According to HSE, an N vacancy near the Si3N4/polar-GaN interfaces (depth 1.5 Å in a-Si3N4 from interface 1 with the Ga face (0001) of GaN, site with 1 Ga and 2 Si neighbours) (remark: one site in one model; the defect moves or rebonds away from this site) has a net spin magnetic moment in charge state 0 of 1 μB, a closest Si–Si distance across the vacancy at charge 0 of 2.44 Å and a highest Hirshfeld atomic spin density, on Ga, q = 0 of 0.42 μB.
According to HSE06+D3(BJ), an S vacancy near the interface of amorphous HfO2 on monolayer MoS2 (depth 1.5 Å in the MoS2 monolayer from interface 2, 3 Mo neighbours) (remark: one site in one model; a broken-symmetry spin state) has a net spin magnetic moment in charge state -1 of 1 μB, a closest Mo–Mo distance across the vacancy at charge -1 of 3.08 Å and a highest Hirshfeld atomic spin density, on Mo, q = -1 of 0.63 μB.
According to HSE, W_Mo–H_ad complex in free-standing monolayer 2H-MoS2 (remark: such sites, shapes and spins missed their lab check) has a M_tot (spin only, q = +1) of 0.0 μB, a minimum W–S distance for defect charge +1 of 2.38 Å, a Bader net charge on tungsten in charge state +1 of 1.48 e, a minimum H–S distance for defect charge +1 of 1.35 Å, a height of the H atom above the outermost atomic plane (q = +1) of 1.26 Å and a Bader net charge on hydrogen in charge state +1 of 0.11 e.
At the HSE level, an N vacancy near the Si3N4/polar-Al0.25Ga0.75N interfaces (a-Si3N4/Al0.25Ga0.75N(000-1) N-face, interface 2, 3.7 Å into the a-Si3N4, site bonded to 3 Si) (remark: one site in one model; the carrier is trapped on other atoms nearby) shows a net spin magnetic moment in charge state 0 of 1 μB, a closest Si–Si distance across the vacancy at charge 0 of 2.25 Å and a highest Hirshfeld atomic spin density, on N, q = 0 of 0.65 μB.
At the HSE level, a near-interface Si vacancy at SiO2 on Si(001) (model 3) (Δz = 8.8 Å into Si from interface 2, site with coordination 4 (all Si)) (remark: one site in one model) shows a net spin magnetic moment in charge state 0 of 0.00 μB and a closest Si–Si distance across the vacancy at charge 0 of 2.87 Å.
According to HSE, a near-interface V_O at the 4H-SiC(11-20)/SiO2 interface (distance to interface 2 = 0.6 Å, in a-SiO2, nearest neighbors 1 × C, 1 × Si) (remark: one site in one model) has a net spin magnetic moment in charge state 0 of 0.00 μB and a shortest C-Si internuclear distance across the vacancy with the defect in charge state 0 of 2.10 Å.
According to HSE, an O vacancy with 2 La substituting for 2 neighboring Hf near the a-HfO2/a-In2O3 interface (1.0 Å into the a-HfO2 from interface 1) (remark: one site in one model) has a net spin magnetic moment in charge state 0 of 0.00 μB.
At the HSE level, the in-layer Mo interstitial defect in free-standing ML 2H-MoSe2 (remark: the same atoms are lower as another defect; may be a broken-symmetry spin state; such sites, shapes and spins missed their lab check) shows a M_tot (spin only, q = -1) of 1 μB and a M_tot (spin only, q = -2) of 0.0 μB.
At the HSE level, oxygen vacancy near the a-HfO2/a-InGaZnO4 interface (within a-HfO2, 1.8 Å beyond interface 2, first shell of 3 Hf) (remark: one site in one model; the defect moves or rebonds away from this site) shows a net spin magnetic moment in charge state +2 of 0.00 μB and a closest Hf–Hf distance across the vacancy at charge +2 of 3.40 Å.
At the HSE level, oxygen vacancy near the a-HfO2/a-InGa3Zn2O8 interface (0.7 Å deep in the a-InGa3Zn2O8 layer measured from interface 1, bonded to 1 Ga, 1 Hf and 1 Zn) (remark: one site in one model) shows a net spin magnetic moment in charge state +2 of 0.00 μB and a shortest Ga-Hf internuclear distance across the vacancy with the defect in charge state +2 of 3.19 Å.
According to HSE, interstitial H near the interface of pseudomorphic Si on Si0.75Ge0.25(001) (1.3 Å from interface 1 into the Si, q = +1: bonded to 2 Si, q = -1: bonded to 1 Si) (remark: one site in one model) has a net spin magnetic moment in charge state 0 of 1 μB, a nearest-neighbor distance of the H atom, to Si, charge state 0 of 1.637 Å, an intrinsic atomic orbital (IAO) partial charge of H in charge state 0 of -0.11 e and a highest Hirshfeld atomic spin density, on Si, q = 0 of 0.19 μB.
At the HSE level, an N dangling bond (backed by three Ga) with added F near the interface of Al2O3 on GaN(0001) (1.3 Å from the Al2O3/N-face GaN(000-1) interface (interface 2), on the GaN side) (remark: one site in one model; the passivant doesn't stay bonded at the defect; the defect moves or rebonds away from this site) shows a net spin magnetic moment in charge state -2 of 0.00 μB, a nearest-neighbor distance of the F atom, to Al, charge state -2 of 1.864 Å and an intrinsic atomic orbital (IAO) partial charge of F in charge state -2 of -0.51 e.
According to HSE06-D3(BJ) on r²SCAN+rVV10 geometries, a single F atom interacting with a perfect free-standing monolayer of 1H-WS2 (where it comes down on the surface) has a total spin moment M_s of 1 μB and a calculated band gap at Γ for a periodic sheet of 81 atoms of 1.43 eV.
According to HSE, a Ge dangling bond (backed by two Ge and one O) near the interface of Al2O3 on Ge(001) (0.8 Å into the Ge from interface 1, the upper (001) face of Ge against Al2O3) (remark: one site in one model) has a net spin magnetic moment in charge state 0 of 1 μB, a nearest-neighbor distance of the Ge atom, to O, charge state 0 of 1.893 Å, an intrinsic atomic orbital (IAO) partial charge of Ge in charge state 0 of 0.40 e and a highest Hirshfeld atomic spin density, on Ge, q = 0 of 0.49 μB.
According to HSE, Ag substitutional at the Sn site of freestanding single-layer SnO (remark: such sites, shapes and spins missed their lab check) has a M_tot (spin only, q = -2) of 1 μB, a minimum Ag–Sn distance for defect charge -2 of 2.96 Å and a Bader net charge on silver in charge state -2 of 0.20 e.
At the HSE level, Y_Mo point defect in suspended monolayer 2H-MoTe2 (remark: the spin is unsure; such sites, shapes and spins missed their lab check) shows a M_tot (spin only, q = 0) of 3 μB.
At the HSE level, a regular Si atom (as a self-trapping site) near the interface of Si4O5N2 on Si(001) (0.6 Å into the amorphous Si4O5N2 from interface 1, at a site bonded to 1 N + 3 O) (remark: one site in one model) shows a net spin magnetic moment in charge state 0 of 0.00 μB.
At the HSE level, an As dangling bond (backed by one Al, one Ga and one In) with added F near the interface of Al2O3 on As-terminated In0.5Ga0.5As(001) (at a depth of 1.1 Å in In0.5Ga0.5As, measured from interface 1 between its upper As-terminated (001) face and Al2O3) (remark: one site in one model; the passivant doesn't stay bonded at the defect; the defect moves or rebonds away from this site) shows a net spin magnetic moment in charge state -1 of 1 μB, a nearest-neighbor distance of the F atom, to Al, charge state -1 of 1.708 Å, an intrinsic atomic orbital (IAO) partial charge of F in charge state -1 of -0.59 e and a highest Hirshfeld atomic spin density, on As, q = -1 of 0.37 μB.
According to HSE, Ga_W point defect in suspended monolayer 2H-WS2 (remark: such sites, shapes and spins missed their lab check) has a M_tot (spin only, q = -2) of 1 μB, a minimum Ga–S distance for defect charge -2 of 2.38 Å and a Bader net charge on gallium in charge state -2 of 1.41 e.
According to HSE, a vacancy of Sn in free-standing monolayer SnSe (puckered) (remark: a carrier spreads over the cell; such sites, shapes and spins missed their lab check) has a M_tot (spin only, q = -1) of 1 μB.
At the HSE level, an O vacancy near the interface of m-HfO2(001) on a-SiO2 (d = 0.7 Å from interface 1 into the monoclinic HfO2 layer, site with 2 Hf nearest neighbours) (remark: one site in one model) shows a net spin magnetic moment in charge state 0 of 0.00 μB and a closest Hf–Hf distance across the vacancy at charge 0 of 3.24 Å.
At the HSE level, free-standing hexagonal BN monolayer with one N atom replaced by CO (remark: such sites, shapes and spins missed their lab check) shows a M_tot (spin only, q = +1) of 0.0 μB, a M_tot (spin only, q = 0) of 1 μB and a M_tot (spin only, q = -1) of 0.0 μB.
According to HSE, Au on S's site in free-standing monolayer 1T-SnS2 (remark: such sites, shapes and spins missed their lab check) has a M_tot (spin only, q = -1) of 0.0 μB, a minimum Au–Sn distance for defect charge -1 of 2.73 Å and a Bader net charge on gold in charge state -1 of -0.40 e.
At the HSE level, N_O with an additional F near the a-SiO2/a-InGaZnO4 interface, model 2 (3.5 Å into the a-InGaZnO4 from interface 1) (remark: one site in one model) shows a net spin magnetic moment in charge state -2 of 0.00 μB.
At the HSE level, an oxygen vacancy close to the interface between amorphous Al2O3 and (-201) β-Ga2O3 (within a-Al2O3, 4.4 Å beyond interface 2, first shell of 3 Al) (remark: one site in one model) shows a net spin magnetic moment in charge state +1 of 1 μB, a closest Al–Al distance across the vacancy at charge +1 of 2.81 Å and a highest Hirshfeld atomic spin density, on Al, q = +1 of 0.32 μB.
According to HSE06+D3(BJ), an S vacancy near the interface of amorphous HfO2 on monolayer WS2 (depth 1.5 Å in the WS2 monolayer from interface 2, 3 W neighbours) (remark: one site in one model) has a net spin magnetic moment in charge state -1 of 1 μB, a closest W–W distance across the vacancy at charge -1 of 2.99 Å and a highest Hirshfeld atomic spin density, on W, q = -1 of 0.45 μB.
At the HSE level, an N vacancy complexed with added oxygen near the interface of a Si3N4 film with its Si(001) substrate (distance from interface 1 into the Si: 0.1 Å) (remark: one site in one model) shows a net spin magnetic moment in charge state 0 of 1 μB, a nearest-neighbor distance of the O atom, to Si, charge state 0 of 1.653 Å, an intrinsic atomic orbital (IAO) partial charge of O in charge state 0 of -0.90 e and a highest Hirshfeld atomic spin density, on Si, q = 0 of 0.49 μB.
At the HSE level, Bi adatom on a freestanding 1T-phase SnSe2 monolayer (remark: a carrier spreads over the cell; such sites, shapes and spins missed their lab check) shows a M_tot (spin only, q = 0) of 1 μB, a minimum Bi–Se distance for defect charge 0 of 2.79 Å, a height of the Bi atom above the outermost atomic plane (q = 0) of 0.77 Å and a Bader net charge on bismuth in charge state 0 of 0.84 e.
According to HSE, oxygen vacancy with incorporated sulfur near the interface between amorphous HfO2 and the amorphous InGaZn4O7 beneath it (0.6 Å into the a-InGaZn4O7 from interface 1) (remark: one site in one model) has a net spin magnetic moment in charge state +3 of 1 μB, a nearest-neighbor distance of the S atom, to O, charge state +3 of 1.575 Å, an intrinsic atomic orbital (IAO) partial charge of S in charge state +3 of 0.54 e and a highest Hirshfeld atomic spin density, on S, q = +3 of 0.63 μB.
At the r²SCAN level, an excess Cu atom in a SiC:H dielectric with 42% H (charge q = +1, average of all cells) (remark: the glass is a bond-switching model) shows a total spin magnetic moment at the top of the migration barrier of 0 μB, a Cu nearest-neighbor distance at the top of the migration barrier of 1.63 Å and a network deformation energy of the glass in the activated state of the diffusion hop of 1.06 eV.
According to HSE, substitutional Zn on an Al site near the amorphous Al2O3/amorphous InGaZn4O7 interface (within a-Al2O3, 0.9 Å beyond interface 1, first shell of 4 O) (remark: one site in one model) has a net spin magnetic moment in charge state 0 of 1 μB, a nearest-neighbor distance of the Zn atom, to O, charge state 0 of 1.9 Å, an intrinsic atomic orbital (IAO) partial charge of Zn in charge state 0 of 1.52 e and a highest Hirshfeld atomic spin density, on O, q = 0 of 0.86 μB.
According to HSE, P_S in a puckered SnS single layer without substrate (remark: such sites, shapes and spins missed their lab check) has a M_tot (spin only, q = +2) of 1 μB, a minimum P–S distance for defect charge +2 of 2.11 Å, a Bader net charge on phosphorus in charge state +2 of -0.23 e, a M_tot (spin only, q = +1) of 0.0 μB, a minimum P–S distance for defect charge +1 of 2.17 Å and a Bader net charge on phosphorus in charge state +1 of -0.48 e.